Task: estimate the r²SCAN molecular dynamics result for the recoil ejection of Ti from the surface of TiN(100) in which 2.8 N per nm² have been replaced by O, from an initially bare slab (θ = 0° kick along the outward normal to Ti, 8.224 eV, anchored by 3 Ti-N and 2 Ti-O bonds, 0.22 Å below the highest atom, 0.71 nm² cell, 0 K, single trajectory).
Answer: magnetic moment within the Ti's atomic spheres (at 108.16 fs) 2.48 μB, magnetic moment within the Ti's atomic spheres (at 136.23 fs) 2.51 μB and magnetic moment within the Ti's atomic spheres (at 167.1 fs) 2.52 μB